Calculated properties

CaB2C6 (Cmmm) / r²SCAN / net spin moment 0.00 μB/atom
V₃GaC (No. 63) / r²SCAN / net spin moment 0.00 μB/atom